PBEsol run on AgBaSn [#187] (remark: without LO-TO splitting) finished: highest phonon wavenumber at q = 0 (without LO–TO splitting) = 133 cm-1
HSE06 run on ordered Sr0.5Ca0.5Au [#225] (remark: without LO-TO splitting) finished: highest phonon wavenumber at q = 0 (without LO–TO splitting) = 165 cm-1
PBEsol run on α-Bi2O3 [P21/c], at 15 GPa (remark: without LO-TO splitting) finished: highest phonon wavenumber at q = 0 (without LO–TO splitting) = 563 cm-1
r2SCAN run on zinc monoxide (ZnO) [#186] (remark: without LO-TO splitting) finished: highest phonon wavenumber at q = 0 (without LO–TO splitting) = 559 cm-1
PBEsol run on Ba2H6Zn [#164], +1.2% biaxial strain in the (0001) plane (remark: without LO-TO splitting) finished: highest phonon wavenumber at q = 0 (without LO–TO splitting) = 1184 cm-1
HSE06+D3(BJ) run on S4Se2Sn2Zr [#8], -0.75% biaxial strain in the (010) plane (remark: without LO-TO splitting) finished: highest phonon wavenumber at q = 0 (without LO–TO splitting) = 346 cm-1
PBEsol run on Hf2ZrTiN4 [P4mm] (remark: without LO-TO splitting) finished: highest phonon wavenumber at q = 0 (without LO–TO splitting) = 650 cm-1
SevenNet-0 (machine-learned potential) run on L12 Pd3V, +1.6% biaxial strain in the (111) plane (remark: not the ground state; without LO-TO splitting) finished: highest phonon wavenumber at q = 0 (without LO–TO splitting) = 178 cm-1
PET-MAD-S 1.6 (machine-learned potential) run on Al3NP2 [#115] (remark: without LO-TO splitting) finished: highest phonon wavenumber at q = 0 (without LO–TO splitting) = 618 cm-1
PET-MAD-S 1.6 (machine-learned potential) run on HfN6Ti5 [#187] (remark: without LO-TO splitting) finished: highest phonon wavenumber at q = 0 (without LO–TO splitting) = 708 cm-1
PBEsol run on Ti3In [I4/mmm] (remark: without LO-TO splitting) finished: highest phonon wavenumber at q = 0 (without LO–TO splitting) = 264 cm-1
AM05 run on AlCuRhTi [#216] (remark: without LO-TO splitting) finished: highest phonon wavenumber at q = 0 (without LO–TO splitting) = 304 cm-1
SevenNet-l3i5 (machine-learned potential) run on Rh2Co3Ni [C2/m] (remark: without LO-TO splitting) finished: highest phonon wavenumber at q = 0 (without LO–TO splitting) = 312 cm-1
LDA run on InSbSn [#156] (remark: without LO-TO splitting) finished: highest phonon wavenumber at q = 0 (without LO–TO splitting) = 124 cm-1
PBEsol run on ordered In0.25Al0.75Sb [#121], +2% biaxial strain in the (100) plane, other dimensions held (remark: without LO-TO splitting) finished: highest phonon wavenumber at q = 0 (without LO–TO splitting) = 308 cm-1
PBEsol run on As6Ga5In [#157], +3% uniaxial strain along [11-20], other dimensions held (remark: without LO-TO splitting) finished: highest phonon wavenumber at q = 0 (without LO–TO splitting) = 255 cm-1